Relaxed structures from a DFT study of the gas-phase ligand exchange Mo(CH2CHCH2)Cp(CO)2 + SiCl4 → MoCpCl(CO)2 + SiCl3CH2CHCH2

They can include metastable forms and fragments. Learned potentials proposed many of the starting structures.

The products' complex (10 C, 4 Cl, 10 H, 1 Mo, 2 O and 1 Si atoms, singlet), relaxed in ωB97X-D3(BJ):
28
pbc="F F F"
Mo -0.128 -1.106 -0.164
C -0.534 2.132 0.066
H -1.601 1.924 -0.102
H -0.382 2.187 1.156
C 0.342 1.077 -0.576
H 1.408 1.201 -0.351
C 0.04 0.491 -1.826
H 0.835 0.307 -2.552
H -0.952 0.634 -2.259
C -0.863 -1.269 2.075
H -1.824 -0.854 2.375
C 0.366 -0.574 2.076
H 0.532 0.437 2.442
C 1.353 -1.443 1.523
H 2.417 -1.223 1.444
C 0.717 -2.69 1.191
H 1.211 -3.585 0.817
C -0.668 -2.566 1.518
H -1.436 -3.328 1.396
C -0.899 -2.335 -1.569
O -1.334 -3.074 -2.318
C 1.58 -1.473 -1.138
O 2.547 -1.714 -1.701
Cl 1.802 4.271 -0.351
Si -0.17 3.811 -0.61
Cl -2.503 -0.377 -0.317
Cl -0.577 3.919 -2.599
Cl -1.277 5.221 0.353
